First-principles data

as-grown Ge:Ga (Ga concentration 10^19.88 cm⁻³, growth at 800 °C) by HSE with exchange set by host (25% Si, 33% Ge) (remark: an upper limit) -> log10 of the compensating charge concentration in cm⁻³ 12
MoS2, doped with 10^17.85 cm⁻³ P, grown at 680 °C with anion share 0.75 by VASP (PBEsol) (remark: an upper limit) -> log10 of the compensating charge concentration in cm⁻³ 12
crystal of GaAs with magnesium doping of 10^17.3 per cm³, thermally annealed at 600 °C following 770 °C growth at anion share 0.37 under hydrogen at 10^−4 bar by HSE (33% exact exchange) defect energies in mass action (remark: an upper limit) -> log10 of the compensating charge concentration in cm⁻³ 12
crystal of GaAs with beryllium doping of 10^17.2 per cm³, thermally annealed at 450 °C following 575 °C growth at anion share 0.5 under hydrogen at 10^−1 bar by HSE (33% exact exchange) defect energies in mass action (remark: an upper limit) -> log10 of the compensating charge concentration in cm⁻³ 12
10^17 cm⁻³ K-doped SnSe from growth at 300 °C and anion share 1 by VASP (PBEsol with hybrid band edges) (remark: an upper limit) -> log10 of the compensating charge concentration in cm⁻³ 12
10^17 cm⁻³ Nb-doped MoS2 from growth at 700 °C and anion share 0 by VASP (PBEsol with hybrid band edges) (remark: an upper limit) -> log10 of the compensating charge concentration in cm⁻³ 12
doped diamond (C) sample (dopant B, dopant density 10^20.38/cm³, growth temp. 1700 °C) by VASP (PBEsol) (remark: an upper limit) -> log10 of the compensating charge concentration in cm⁻³ 12
carbon-doped WS2 grown at 900 °C and anion share 1 with a dopant concentration of 10^15.6 cm⁻³ by VASP (PBEsol) (remark: an upper limit) -> log10 of the compensating charge concentration in cm⁻³ 12
crystal of WS2 with tantalum doping of 10^20.7 per cm³, thermally annealed at 425 °C following 600 °C growth at anion share 0.85 under hydrogen at 10^−3.5 bar by VASP (PBEsol) (remark: hydrogen from H2 or its compound with the anion, whichever gives it the lower chemical potential; an upper limit) -> log10 of the compensating charge concentration in cm⁻³ 12
Zn-doped (10^17.3 cm⁻³) InAs alloyed with 47% GaAs and grown at 500 °C with an anion share of 0.2 by our DFT code (r2SCAN) (remark: an upper limit) -> log10 of the compensating charge concentration in cm⁻³ 12
aluminum-doped 4H-SiC with a doping concentration of 10^17.9 cm⁻³, grown at 1400 °C and anion share 1 by HSE06 defect energies in mass action (remark: an upper limit) -> log10 of the compensating charge concentration in cm⁻³ 12
10^17 cm⁻³ Na-doped SnS from growth at 295 °C and anion share 1 by VASP (PBEsol) (remark: an upper limit) -> log10 of the compensating charge concentration in cm⁻³ 12